crystal, symmetry, case, method, remark, surface energy [J m-2], experiment
trigonal AlCoCu(112̄0) surface, "P3m1, No. 156", 6.7 Å film, DFT-PBE, -, 1.43, -
monoclinic SiTe₆Ti₂(010) surface, "C2/m, No. 12", 7.3 Å film, revPBE, doubtful: it includes the strain energy of another functional's geometry, 0.22, -
fcc Co(111) surface, -, 6.1 Å film, DFT-PBEsol, doubtful: it includes the strain energy of another functional's geometry, 2.50, "Co (Fm-3m): mean surface energy = 2.282 J/m² (high temperature, near melting point)"
rock-salt FRb(001) surface, -, 8.6 Å film, SCAN, doubtful: it includes the strain energy of another functional's geometry, 0.20, -
rock-salt SSr(001) surface, "Fm3̄m, No. 225", 12.0 Å film, PBE+D3(BJ), -, 0.59, -
trigonal Cd₂Hg₂SeTe₃(112̄0) surface, "P3m1, No. 156", 11.3 Å film, PET-OMat-S (machine-learned potential), -, 0.11, -
PtAs2, P-3m1, "(11-20) surface, 7.2 Å film", DFT-PBE, -, 0.75, -
fcc Pd(111) surface, -, 4.5 Å film, DFT-PBE, doubtful: it includes the strain energy of another functional's geometry, 1.41, "Pd (fcc, Fm-3m): mean surface energy = 2.1 J/m²"
orthorhombic HfO₄Zr(100) surface, "Pmmn, No. 59", 7.1 Å film, PET-OMat-S (machine-learned potential), -, 0.94, -
monoclinic AsCo₂Ga(001) surface, "P2₁, No. 4", 9.4 Å film, DFT-r2SCAN, doubtful: it includes the strain energy of another functional's geometry, 1.23, -
tetragonal AlCu(110) surface, "P4/mmm, No. 123", 6.0 Å film, RPBE+D3, doubtful: it includes the strain energy of another functional's geometry, 1.64, -
orthorhombic CoMnNiPd(110) surface, "Pmm2, No. 25", 6.3 Å film, DFT-PBE, doubtful: it includes the strain energy of another functional's geometry, 1.86, -
orthorhombic NiSi(001) surface, "Pnma, No. 62", 8.4 Å film, DFT (LDA), -, 2.37, -
Re2Ni4GaAl, C2/m, "(100) surface, 10.6 Å film", DFT-PBEsol, -, 2.53, -
tetragonal Si₂W(001) surface, -, 11.8 Å film, DFT-r2SCAN, doubtful: it includes the strain energy of another functional's geometry, 2.62, -
B1 NY(001) surface, -, 12.1 Å film, DFT-PBE, doubtful: it includes the strain energy of another functional's geometry, 0.95, -
TiSiGe, F222, "(110) surface, 6.3 Å film", optB88-vdW, doubtful: it includes the strain energy of another functional's geometry, 1.54, -
MoPt, Pmma, "(001) surface, 9.8 Å film", PET-OMat-S (machine-learned potential), -, 2.02, -
NiAs-type PtSn(101̄0) surface, "P6₃/mmc, No. 194", 3.6 Å film, optB88-vdW, doubtful: it includes the strain energy of another functional's geometry, 1.19, -
CaBe2Ge2-type As₂LaNi₂(100) surface, -, 6.4 Å film, DFT-PBE, -, 0.96, -
CuAl6, C2/m, "(100) surface, 11.2 Å film", DFT-PBE, doubtful: it includes the strain energy of another functional's geometry, 0.95, -
orthorhombic CoPd(100) surface, "Pmmn, No. 59", 4.0 Å film, DFT-PBEsol, -, 2.18, -
ilmenite NaSbO3, R-3, "(11-20) surface, 10.7 Å film", PET-OMAD-S (machine-learned potential), -, 1.06, -
monoclinic CdSe₂Zn(010) surface, "Cm, No. 8", 6.2 Å film, DFT-PBEsol, -, 0.35, -